{"compound": "rutile germanium dioxide", "system": "Os_Ge, charge 0, spin 1, about D2h symmetry, nucleus: Os with 6 O at 1.95 to 1.97 Å, part of the defect and with the most spin", "method": "HSE06", "remark": "transition-metal guests' couplings missed their lab check; much of the isotropic part may be the PAW potential's error; the PAW potential made test molecules' isotropic parts too large; the orbital term is left out, and may be large; the isotropic part lacks core polarization; in a test radical the isotropic part was over 25% off the all-electron value", "osmium-189 hyperfine tensor eigenvalue closest to zero [MHz]": -278, "principal ¹⁸⁹Os hyperfine coupling constant (second largest in magnitude) [MHz]": -408, "largest-magnitude principal value of A(¹⁸⁹Os) [MHz]": -410}